| compound | symmetry | method | remark | result | experiment |
|---|---|---|---|---|---|
| Fm-3m CdF2(110) on F-43m ZnTe(110) | - | r²SCAN+rVV10 | - | ideal work of separation 0.513 J/m2; minimum interfacial distance 1.91 Å; interfacial dipole shift -1.19 eV | - |
| P63/mmc Zr3Al3C5(0001) on F-43m BAs(110), fit 3 | - | r²SCAN+rVV10 | - | minimum interfacial distance 2.13 Å; interfacial dipole shift -2.41 eV | - |
| WTe$_2$/HfSe$_2$ van der Waals heterostructure | - | r²SCAN+rVV10 with HSE06 band edges | unreliable, as it has next to no gap; this method failed a lab check: barrier for holes | valence band offset ΔE$_v$ (positive if lower in the top layer) -1.06 eV | - |
| fcc Au(100)/cubic GaN(100) | - | r²SCAN+rVV10 | - | minimum interfacial distance 2.13 Å; interfacial dipole shift -2.07 eV | - |
| cubic Ge(111)/cubic HfO$_2$(111) heterointerface | - | r²SCAN+rVV10 with HSE06 band edges | - | valence band offset ΔE$_v$ (positive if lower in the substrate) 3.19 eV; conduction band offset ΔE$_c$ (positive if lower in the substrate) -1.57 eV | the interface of Ge with HfO2: valence band offset 3 eV (Ge's edge is the higher, MOCVD film, internal photoemission), conduction band offset 2 eV (HfO2's edge is the higher, film, oxide grown by ALD, internal photoemission) |
| delafossite PtCoO$_2$(0001)/NaCl-type NdTe(100), coincidence cell 2 | - | r²SCAN+rVV10 | - | ideal work of separation 4.09 J/m2; minimum interfacial distance 2.22 Å; work function of the film minus that of the substrate 4.84 eV | - |
| cubic SrTiO$_3$(100)/cubic Cu$_3$NbSe$_4$(100) heterointerface | - | r²SCAN+rVV10 with HSE06 band edges | - | valence band offset ΔE$_v$ (positive if lower in the substrate) -1.21 eV; conduction band offset ΔE$_c$ (positive if lower in the substrate) -0.0279 eV | - |
| trigonal ZrS$_2$(0001)/cubic ZrO$_2$(111) | - | r²SCAN+rVV10 | - | ideal work of separation 0.442 J/m2; minimum interfacial distance 3.27 Å; interfacial dipole shift -0.611 eV | - |
| orthorhombic TiTaC | Pnma | r²SCAN | - | volume 13.4 Å^3/atom | - |
| tetragonal SnO$_2$(100) covered by fcc Co(100) | - | r²SCAN+rVV10 with HSE06 band edges | this method failed a lab check: a barrier's change between two metals on one substrate | electron Schottky barrier -0.227 eV; hole Schottky barrier 3.08 eV | - |
| tetragonal TiRh$_3$IrAl | P4/mmm | r²SCAN | - | volume 13.8 Å^3/atom | - |
| rhombohedral CaCN$_2$(01$\bar{1}$2)/rock-salt LiF(100) heterointerface | - | r²SCAN+rVV10 with HSE06 band edges | - | valence band offset ΔE$_v$ (positive if lower in the substrate) 4.17 eV; conduction band offset ΔE$_c$ (positive if lower in the substrate) -2.83 eV | - |
| tetragonal Ba$_2$YTaO$_6$ | I4/m | r²SCAN | - | density 7.05 g/cm³; ΔE vs. competing phases -85 meV per atom; cohesive energy 6.80 eV atom⁻¹ | - |
| face-centered cubic Ag(100)/cubic MgS(100) | - | r²SCAN+rVV10 | - | minimum interfacial distance 2.68 Å; interfacial dipole shift 0.728 eV | - |
| Hf-terminated SrHfO$_3$(101) (orthorhombic perovskite type) with a Ta(110) overlayer | - | r²SCAN+rVV10 | - | interfacial distance 2.24 Å | - |
| tetragonal Mn$_2$Fe$_3$Si | P4mm | r²SCAN | - | formation energy per atom -0.12 eV atom⁻¹ | - |